Calculated properties

rearranged form of amorphous Al2O3 with F, recoil ejection of AlF from the surface, kick along the outward normal to the group AlF as a whole, which has 3 Al-O bonds to the surface and whose Al lies 1.40 Å below the highest atom, 1.11 nm² cell at 0 K, one trajectory after a recoil of 18.28 eV by r²SCAN molecular dynamics (remark: a learned potential made the glass) → magnetisation integrated within the AlF group's atomic spheres at t = 62.06 fs 0.29 μ_B, magnetisation integrated within the AlF group's atomic spheres at t = 76.72 fs 0.15 μ_B